DFT results

[PBE] orthorhombic Sn2Al2Sr3 (Immm, orthorhombic): density of electronic states g(E) within roughly 0.2 eV on either side of the Fermi level = 0.311 states/eV per atom
[LDA+SOC] tetragonal SiGa (I-4m2, tetragonal): density of electronic states g(E) within roughly 0.2 eV on either side of the Fermi level = 0.407 states/eV per atom, average Fermi velocity = 11.91 10⁵ m/s
[r²SCAN] trigonal GeSi3C3Sn (P3m1, trigonal): density of electronic states g(E) within roughly 0.2 eV on either side of the Fermi level = 0.125 states/eV per atom
[PBE] cubic AlCu2Ag (F-43m, cubic), at 6 GPa: density of electronic states g(E) within roughly 0.2 eV on either side of the Fermi level = 0.264 states/eV per atom, average Fermi velocity = 12.47 10⁵ m/s
[PBEsol] cubic NiVSi (F-43m, cubic), +3% biaxial strain in the (111) plane: density of electronic states g(E) within roughly 0.2 eV on either side of the Fermi level = 1.338 states/eV per atom, average Fermi velocity = 1.341 10⁵ m/s, spin polarization near the Fermi level = 82.17 %, largest single-site spin moment (m_max) = 0.718 Bohr magnetons, mean in-plane normal stress in the tension-positive convention = 9.126 GPa
[PBEsol] rock-salt YSb (Fm-3m): density of electronic states g(E) within roughly 0.2 eV on either side of the Fermi level = 0.150 states/eV per atom, GH = 37.90 GPa, Young's modulus E in the Hill approximation = 95.30 GPa, second-order elastic constant C11 = 162.5 GPa, second-order elastic constant C12 = 16.86 GPa, second-order elastic constant C44 = 23.69 GPa
[LDA] CrCTe (Pmn21): density of electronic states g(E) within roughly 0.2 eV on either side of the Fermi level = 0.343 states/eV per atom, spin polarization near the Fermi level = 67.68 %, largest single-site spin moment (m_max) = 2.551 Bohr magnetons
[revTPSS] CuGaS2 (R-3m), +3% biaxial strain in the (0001) plane: density of electronic states g(E) within roughly 0.2 eV on either side of the Fermi level = 0.337 states/eV per atom, average Fermi velocity = 3.953 10⁵ m/s
[PBE] tetragonal TaTiBa2O6 (P4/mmm, tetragonal), -1.5% biaxial strain in the (001) plane: density of electronic states g(E) within roughly 0.2 eV on either side of the Fermi level = 0.230 states/eV per atom, strain energy Es = 7.364 meV/atom, mean in-plane normal stress in the tension-positive convention = -5.717 GPa
[PBEsol] tetragonal WZrK2O6 (P4/mmm, tetragonal), at 9 GPa: density of electronic states g(E) within roughly 0.2 eV on either side of the Fermi level = 0.104 states/eV per atom
[LDA] hexagonal ZnCu6Ge (P-6m2, hexagonal), +1.6% biaxial strain in the (0001) plane: density of electronic states g(E) within roughly 0.2 eV on either side of the Fermi level = 0.311 states/eV per atom
[PBE] HfWZr2Se8, 2D sheet (remark: doubtful: the average over energy may be far from the value at the Fermi level itself, and can even change the other way): density of electronic states g(E) within roughly 0.2 eV on either side of the Fermi level = 0.526 states/eV per atom